DFT results

Cu on the B site in cubic BN (charge -1, spin 1/2, about Cs symmetry, nucleus: B with 4 N at 1.49 to 1.58 Å, 2.6 Å from the atom with the most spin) was studied in r²SCAN on HSE06 geometries (remark: in a test radical the isotropic part was over 25% off the all-electron value), where its ¹¹B Fermi contact term A_iso equals 0.68 MHz and its ¹¹B anisotropic hyperfine constant b (A∥ = a + 2b) equals 1.23 MHz.